Calculated properties

With ωB97M-V//ωB97X-D3(BJ), we obtain for the gas-phase dissociative electron attachment e⁻ + VCl3(NCO) → VCl2(NCO) + Cl⁻ (remark: not checked against measurements) a 0 K thermochemical limit for the reaction of -0.70 eV.

With PBE0-D3(BJ)//ωB97X-D3(BJ), we obtain for the gas-phase dissociative electron attachment e⁻ + CH3CF3 → CF3CH2 + H⁻ (parent molecule: 1,1,1-trifluoroethane) (remark: not checked against measurements) a 0 K thermochemical limit for the reaction of 3.76 eV.

With r2SCAN-D4//ωB97X-D3(BJ), we obtain for the gas-phase dissociative electron attachment e⁻ + RhCp(PH3) → RhCp⁻ + PH3 (remark: not checked against measurements; a ground state's spin is unsure) a 0 K thermochemical limit for the reaction of 1.03 eV.

With CCSD(T)//ωB97X-D3(BJ), we obtain for the gas-phase dissociative electron attachment e⁻ + InFBr → InF⁻ + Br (remark: not checked against measurements) a 0 K thermochemical limit for the reaction of 0.97 eV.

With ωB97M-V//ωB97X-D3(BJ), we obtain for the dissociative (e,2e) reaction of gas-phase BH₃(PH₃) leading to neutral BH₂(PH₃) and the H⁺ ion (remark: not checked against measurements) a 0 K thermochemical limit for the reaction of 17.39 eV.

With B2GP-PLYP-D3(BJ)//ωB97X-D3(BJ), we obtain for the gas-phase dissociative electron attachment e⁻ + Ru(allyl)Cl(CO)3 → RuCl(CO)3⁻ + allyl (remark: not checked against measurements) a 0 K thermochemical limit for the reaction of -0.34 eV.

Calculations on electron-impact dissociative attachment of CrOCl gas forming CrO and Cl⁻ with CCSD(T)//ωB97X-D3(BJ) (remark: not checked against measurements; some of this molecule's thresholds have a large triples correction) yield a 0 K thermochemical limit for the reaction of 0.98 eV.

Calculations on electron-impact dissociative attachment of IrBr(CO)₂ gas forming Ir(CO)₂ and Br⁻ with B2GP-PLYP-D3(BJ)//ωB97X-D3(BJ) (remark: not checked against measurements) yield a 0 K thermochemical limit for the reaction of 0.26 eV.

With r2SCAN-D4//ωB97X-D3(BJ), we obtain for the gas-phase ion-pair formation e⁻ + Sn(OH)(dmamp) → Sn(dmamp)⁺ + OH⁻ + e⁻ (dmamp: 1-dimethylamino-2-methyl-2-propoxo) (remark: not checked against measurements) a 0 K thermochemical limit for the reaction of 7.86 eV.

With r2SCAN-D4//ωB97X-D3(BJ), we obtain for the gas-phase ion-pair formation e⁻ + Cu(hfac) → Cu⁺ + hfac⁻ + e⁻ (hfac: hexafluoroacetylacetonato) (remark: not checked against measurements) a 0 K thermochemical limit for the reaction of 8.07 eV.

Calculations on the gas-phase dissociative ionization e⁻ + SiH2(thf) → SiH2 + THF⁺ + 2 e⁻ (thf: tetrahydrofuran) with r2SCAN-D4//ωB97X-D3(BJ) (remark: not checked against measurements) yield a 0 K thermochemical limit for the reaction of 9.95 eV.

With ωB97M-V//ωB97X-D3(BJ), we obtain for the gas-phase dissociative ionization e⁻ + GeCl2(OMe) → GeCl(OMe)⁺ + Cl + 2 e⁻ (remark: not checked against measurements) a 0 K thermochemical limit for the reaction of 11.48 eV.

Calculations on the gas-phase dissociative electron attachment e⁻ + Si(OMe)3(OPh) → Si(OMe)3⁻ + OPh with B2GP-PLYP-D3(BJ)//ωB97X-D3(BJ) (remark: not checked against measurements; spin-contaminated) yield a 0 K thermochemical limit for the reaction of 3.45 eV.

With PBE0-D3(BJ)//ωB97X-D3(BJ), we obtain for the dissociative (e,2e) reaction of gas-phase WI₃ leading to neutral WI₂ and the I⁺ ion (remark: not checked against measurements; includes a large, rough spin-orbit shift) a 0 K thermochemical limit for the reaction of 13.46 eV.

With B2GP-PLYP-D3(BJ)//ωB97X-D3(BJ), we obtain for the electron-induced dipolar dissociation of gaseous TiClBr into Cl⁻ and TiBr⁺ (remark: not checked against measurements) a 0 K thermochemical limit for the reaction of 8.48 eV.

With B2GP-PLYP-D3(BJ)//ωB97X-D3(BJ), we obtain for the electron-induced ion-pair dissociation of gaseous CHF₂CF₂CHF₂ into CHF₂⁺ and CHF₂CF₂⁻ (parent molecule: 1,1,2,2,3,3-hexafluoropropane) (remark: not checked against measurements) a 0 K thermochemical limit for the reaction of 11.01 eV.

Calculations on dissociative electron attachment to gas-phase GeF(NH₂) yielding Ge(NH₂)⁻ + F with CCSD(T)//ωB97X-D3(BJ) (remark: not checked against measurements) yield a 0 K thermochemical limit for the reaction of 5.29 eV.

Calculations on the gas-phase ion-pair formation e⁻ + Ga(OMe)3 → Ga(OMe)2⁻ + OCH3⁺ (rearranged) + e⁻ with r2SCAN-D4//ωB97X-D3(BJ) (remark: not checked against measurements) yield a 0 K thermochemical limit for the reaction of 8.76 eV.

Calculations on the gas-phase dissociative ionization e⁻ + GaH2(SiMe3) → GaH2 + SiMe3⁺ + 2 e⁻ with ωB97M-V//ωB97X-D3(BJ) (remark: not checked against measurements) yield a 0 K thermochemical limit for the reaction of 9.03 eV.

Calculations on the gas-phase ion-pair formation e⁻ + SnMe2(vinyl) → SnMe2⁺ + C2H3⁻ + e⁻ with CCSD(T)//ωB97X-D3(BJ) (remark: not checked against measurements) yield a 0 K thermochemical limit for the reaction of 9.11 eV.

Calculations on the gas-phase dissociative ionization e⁻ + SiEt2Cl2 → SiEt2Cl + Cl⁺ + 2 e⁻ with PBE0-D3(BJ)//ωB97X-D3(BJ) (remark: not checked against measurements) yield a 0 K thermochemical limit for the reaction of 17.82 eV.

With B2GP-PLYP-D3(BJ)//ωB97X-D3(BJ), we obtain for the gas-phase dissociative electron attachment e⁻ + POCl2 → PCl2⁻ + O (remark: not checked against measurements) a 0 K thermochemical limit for the reaction of 3.25 eV.

With PBE0-D3(BJ)//ωB97X-D3(BJ), we obtain for the gas-phase dissociative ionization e⁻ + W(vinyl)Cl5 → WCl5⁺ + C2H3 + 2 e⁻ (remark: not checked against measurements) a 0 K thermochemical limit for the reaction of 9.96 eV.

With PBE0-D3(BJ)//ωB97X-D3(BJ), we obtain for the dissociative (e,2e) ionization of gas-phase Hf(NCO) to NCO⁺ and neutral Hf (remark: not checked against measurements; an atom's spin-orbit lowering may be too small) a 0 K thermochemical limit for the reaction of 16.96 eV.